Task: estimate the r²SCAN result for Ba<sub>6</sub>IrAu (space group C2/m, No. 12).
Answer: net magnetization 0.0 Bohr magnetons per atom

Task: estimate the r²SCAN result for NbPd<sub>6</sub>Zn (space group P4/mmm, No. 123).
Answer: net magnetization 0.0 Bohr magnetons per atom

Task: estimate the r2SCAN+rVV10 result for LiTbS2 (space group R-3m) (remark: 4f moments left out).
Answer: net magnetization 0.0 Bohr magnetons per atom

Task: estimate the r²SCAN result for TiFe<sub>5</sub> (space group Cmmm, No. 65).
Answer: net magnetization 1.7 Bohr magnetons per atom

Q: What does r²SCAN give for LaPd<sub>2</sub>Al<sub>10</sub> (space group Fmmm, No. 69)?
A: The net magnetization is 0.0 Bohr magnetons per atom.

Q: What does r²SCAN give for In2IrO6 (space group P321)?
A: The net magnetization is 0.0 Bohr magnetons per atom.

Q: What does r2SCAN0 give for Lu<sub>8</sub>Y<sub>7</sub>ScO<sub>24</sub> (space group P-3m1, No. 164)?
A: The net magnetization is 0.0 Bohr magnetons per atom.

Task: estimate the HSE06+D3 result for Bi2OSe2 (space group R-3m).
Answer: net magnetization 0.0 Bohr magnetons per atom